1. InGa2AlO6 (space group R3): SevenNet-0 (machine-learned potential) (remark: without LO-TO splitting) top zone-centre optical mode 641 1/cm
2. ordered ZnS0.5Te0.5 (space group P-4m2, No. 115): PET-OMat-S (machine-learned potential) (remark: without LO-TO splitting) top zone-centre optical mode 247 1/cm
3. SnPtS4 (space group P3m1), -0.8% biaxial strain in the (0001) plane: PBE+D3(BJ) (remark: without LO-TO splitting) top zone-centre optical mode 358 1/cm
4. Pt4SiGe3 (space group I4mm): MACE-MPA-0 (machine-learned potential) (remark: without LO-TO splitting) top zone-centre optical mode 341 1/cm
5. NiAgIr2 (space group P4mm, No. 99): SevenNet-0 (machine-learned potential) (remark: without LO-TO splitting) top zone-centre optical mode 262 1/cm
6. ordered Cd0.5Zn0.5S (space group P-4m2, No. 115), -4.5% [100] uniaxial strain: DFT (PBE) (remark: without LO-TO splitting) top zone-centre optical mode 302 1/cm
7. Fe2Co3PtNi2 (space group Pmmm, No. 47): PET-OMat-S (machine-learned potential) (remark: without LO-TO splitting) top zone-centre optical mode 258 1/cm
8. HfNiSi (space group F-43m): DFT-LDA (remark: without LO-TO splitting) top zone-centre optical mode 322 1/cm
9. InGaAl2O6 (space group Cm, No. 8): DFT (PBEsol) (remark: without LO-TO splitting) top zone-centre optical mode 788 1/cm
10. TaGeC2 (space group P3m1, No. 156): PET-OMat-S (machine-learned potential) (remark: without LO-TO splitting) top zone-centre optical mode 704 1/cm
11. Al5P4As (space group I-4): PET-OMat-S (machine-learned potential) (remark: without LO-TO splitting) top zone-centre optical mode 423 1/cm
12. Ce2Co2AlAs (space group P4mm): PET-OMat-S (machine-learned potential) (remark: without LO-TO splitting) top zone-centre optical mode 309 1/cm
13. Mg3ZnO4 (space group Pm-3m), at 10 GPa: r2SCAN meta-GGA (remark: without LO-TO splitting) top zone-centre optical mode 571 1/cm
14. AgAu2N (space group P4/mmm, No. 123): SCAN (remark: without LO-TO splitting) top zone-centre optical mode 510 1/cm
15. InGa5As6 (space group P3m1, No. 156), -3% [0001] uniaxial strain: GFN1-xTB (tight binding) (remark: without LO-TO splitting) top zone-centre optical mode 271 1/cm
16. Ta2O5 (space group Cmmm, No. 65), ε_biax = +2% in the (100) plane: DFT (PBE) (remark: without LO-TO splitting) top zone-centre optical mode 803 1/cm